Computed values

Formula; System; Functional; Remark; E(parent bulk) − E(monoclinic P21/c bulk) [meV per cation]
slab model of the tetragonal Hf0.5Zr0.5O2 (100) surface (P42/nmc, free-standing, 8 cation layers); indices based on a 3.6 × 3.6 × 5.2 Å unit cell, layered Hf/Zr ordering, 3 adsorbed HF per face, 37 Å² surface cell; r²SCAN+rVV10; not checked against measurements; 94.5
slab model of the tetragonal HfO2 (101) surface (P42/nmc, free-standing, 8 cation layers); indexed in a 3.6 × 3.6 × 5.2 Å basis, double-sided H2O adsorption, 4 per side per 45 Å² cell; LDA on r²SCAN+rVV10 geometries; not checked against measurements; 114.6